Formula & System & Method & Remark & Harmonic vibrational wavenumber ν̃ [1/cm] \\
\hline
α-cristobalite SiO₂(101) with a single-silanol density of 4.9 nm⁻² & band of the Sn-O stretch of OH bonded to Sn (the lower in wavenumber of 2 such; one mode per cell) at the reacting site before the step Sn-O-H* + HfCl4 → Sn-O-HfCl3* + HCl (earlier: SnCl4 binds at O-H and loses Cl as HCl, then H2O replaces the grafted group's Cl with OH, releasing HCl (three times)), supercell cross-section 1.6 nm² & r2SCAN+rVV10 & such values missed their lab check in r2SCAN+rVV10 & 551 \\